HSE06 hybrid DFT gives a Cl dopant on an O site (ClO) in inverse perovskite Sr3GeO [Pnma] (1 of 8 replaced) a calculated widest gap near the Fermi level of 1.042 eV and a calculated gap between filled and empty levels of 0.000 eV.
HSE06 hybrid DFT predicts that trigonal Al21 As9 P10 Si2 [P3] (dopants on mutually distant sites) has a calculated widest gap near the Fermi level of 1.813 eV and a calculated gap between filled and empty levels of 0.000 eV.
HSE06 hybrid DFT gives a (10-10) film of MgY3N (about 8 Å thick ({211} on the underlying cubic axes)) (remark: doubtful: this k-mesh is coarse for a metal) a work function of 2.81 eV.
r2SCAN meta-GGA gives orthorhombic Co4 Cu1 Fe1 Pt6 [Pmm2] a density of states within about 0.4 eV of the Fermi level of 0.708 states/eV per atom, a spin polarisation near the Fermi level of -55.27 % and a largest spin moment on one atom of 3.338 μB.
DFT (PBEsol) gives a Cd dopant on an In site (CdIn) in cubic Co1 In1 Mn2 [F-43m] (1 of 8 replaced) (remark: doubtful) a density of states within about 0.4 eV of the Fermi level of 0.705 states/eV per atom, a spin polarisation near the Fermi level of 20.34 %, a net spin moment of the cell of 14.92 μB and a largest spin moment on one atom of 3.176 μB.
r2SCAN meta-GGA gives Sc substituting for Y in YPtP [P-6m2] (1 in 12) a lattice constant a of 4.093 Å, a lattice constant c of 3.901 Å, a mean distance from the doped site to its 12 nearest neighbours of 3.025 Å and a change in volume per atom of -0.867 %.
DFT (PBEsol) predicts that Hf substituting for Zr in Zr2V3Cr [R-3m] (1 in 8) has a density of states within about 0.4 eV of the Fermi level of 1.430 states/eV per atom.
r2SCAN+rVV10 predicts that a neutral Ru vacancy in TiRu2Al [P4/mmm] (32-atom cell) has a density of states within about 0.4 eV of the Fermi level of 0.578 states/eV per atom.
r2SCAN meta-GGA predicts that a rhombohedral N2 Sc1 Y1(10-10) slab [R-3m] (t_film = 3.8 Å) has an electron affinity of 1.69 eV.
HSEsol gives the (11-20) surface of CsClF6 [R-3] (3.9 Å film) an electron affinity of 4.61 eV.
HSE06 hybrid DFT predicts that the (11-20) surface of CdHg2Zn2S5 [R3m] (8.0 Å film) has a surface energy of 0.25 J/m2.
DFT (PBEsol) predicts that monoclinic Cd1 Hg4 S1 Se1 Te3 [Pm] has an energy of formation of -0.18 eV/atom.
r2SCAN meta-GGA predicts that a C dopant on a N site (CN) in tetragonal B1 Ir1 N1 Sr1 [P4/nmm] (1 of 8 replaced) has a substitution energy of 3.63 eV.
HSE06 hybrid DFT gives orthorhombic Al1 C2 Ti2 V2 Zn1 [Imm2] a density of states within about 0.4 eV of the Fermi level of 0.351 states/eV per atom.
mBEEF gives rhombohedral S2 Sc3 [R-3c] (remark: doubtful: it includes the strain energy of another functional's geometry) an energy of formation of -1.50 eV/atom.
vdW-DF2 predicts that a H dopant on an O site (HO) (site 1 of 3) in monoclinic O8 Sr2 Zr3 [C2/m] (1 of 16 replaced) (remark: doubtful: it includes the strain energy of another functional's geometry) has a substitution energy of 6.09 eV.
HISS gives an orthorhombic Cu1 Hg1 I1 S1(010) slab [Pna21] (t_film = 4.2 Å) (remark: doubtful: it includes the strain energy of another functional's geometry) a surface energy of 0.18 J/m2.
PET-OMat-S+D3(BJ) (machine-learned potential) predicts that a Sc dopant on a Hf site (ScHf) (4-fold site) in monoclinic Hf1 S3 Te1 Zr1 [P2/m] (1 of 4 replaced) has a substitution energy of -0.09 eV.
MACE-MPA-0 (machine-learned potential) gives cubic Cu3 Ti1 [Pm-3m] a volume of 13.3 Å³/atom.
PET-OMAD-S (machine-learned potential) predicts that HfZr2Rh3 [Immm] has an energy of formation of -0.85 eV/atom.
DFT-LDA predicts that a tetragonal Ca3 Ga2 O6(101) slab [I4/mmm] (t_film = 11.1 Å) has an electron affinity of 3.67 eV.
DFT-LDA gives a neutral Mg interstitial (Mg(i)) in rhombohedral Mg3 Mo1 O6 [R-3] (40-atom cell, chemical potentials of the pure elements) (remark: doubtful: it includes the strain energy of another functional's geometry) a defect formation energy of -0.81 eV.
HSE06 hybrid DFT gives the (010) surface of Pt3Cu2In [Cmmm] (18.1 Å film) a density of states within about 0.2 eV of the Fermi level of 0.287 states/eV per atom.
MACE-MPA-0 (machine-learned potential) predicts that a neutral O vacancy (VO) (site 2 of 3) in monoclinic Ag1 As1 Ge1 O5 [C2/c] (32-atom cell, chemical potentials of the pure elements) has a defect formation energy of 1.83 eV.
HSE06 hybrid DFT gives Hg substituting for B in chalcopyrite CuBSe2 [I-42d] (1 in 8) a calculated widest gap near the Fermi level of 2.524 eV and a calculated gap between filled and empty levels of 0.000 eV.
DFT (PBEsol) gives a neutral Sr interstitial (Sr(i)) in trigonal Ir1 Mg1 O6 Sr1 [P312] (supercell of 27 atoms) a density of states within about 0.4 eV of the Fermi level of 0.629 states/eV per atom.
PBEsol+DMFT gives rock-salt niobium carbide a largest lasting moment of a d shell in the paramagnet of 0.054 μB and a largest instantaneous moment of a d shell of 1.654 μB.
DFT-LDA gives a neutral Sb vacancy (VSb) (4-fold site) in tetragonal La2 Mg1 Ni4 Sb3 [P-4m2] (supercell of 30 atoms) a density of states within about 0.4 eV of the Fermi level of 0.742 states/eV per atom.
HSE06 hybrid DFT predicts that a neutral Ni vacancy (VNi) in rhombohedral Ag1 Cu1 Ni1 Sn1 [R-3m] (supercell of 32 atoms) has a density of states within about 0.4 eV of the Fermi level of 0.306 states/eV per atom.
SOGGA gives an Ir dopant on a Pt site (IrPt) in tetragonal Co1 Pt2 Zr1 [P4/mmm] (1 of 16 replaced) a density of states within about 0.4 eV of the Fermi level of 0.657 states/eV per atom, a spin polarisation near the Fermi level of -57.59 %, a net spin moment of the cell of 7.31 μB and a largest spin moment on one atom of 0.986 μB.
r2SCAN+rVV10 gives TaTe2 [R3m] a density of states within about 0.2 eV of the Fermi level of 0.858 states/eV per atom and a mean Fermi velocity of 2.771 10⁵ m/s.
HSE06 hybrid DFT predicts that a neutral Ge vacancy (VGe) (next to 3 Co and 7 Ni) in orthorhombic Co1 Ge1 Ni1 [Pmc21] (supercell of 24 atoms) has a density of states within about 0.4 eV of the Fermi level of 0.261 states/eV per atom, a spin polarisation near the Fermi level of 2.56 %, a net spin moment of the cell of 14.5 μB and a largest spin moment on one atom of 1.843 μB.